{"formula": "Cs2NaCrI6", "sg": "P-3m1", "xc": "r2SCAN+rVV10", "crystallographic density Dx [g/cm^3]": 4.52, "energy above the convex hull of competing phases [meV/atom]": 17, "E_coh per atom [eV/atom]": 2.79}
{"formula": "CsTiVF6", "sg": "Imma", "xc": "r2SCAN", "crystallographic density Dx [g/cm^3]": 3.90}
{"formula": "Hf3N4", "sg": "R-3", "case": "no spin", "xc": "PBE", "crystallographic density Dx [g/cm^3]": 7.92, "E_coh per atom [eV/atom]": 7.10, "experimental value": "Hf3N4 (cubic (c-Hf3N4), I-43d): density = 13.06 g/cm³"}
{"formula": "MgNi6", "sg": "R-3", "xc": "r2SCAN", "crystallographic density Dx [g/cm^3]": 7.93, "energy above the convex hull of competing phases [meV/atom]": 75, "E_coh per atom [eV/atom]": 4.23, "DOS at EF [per eV per atom]": 0.96}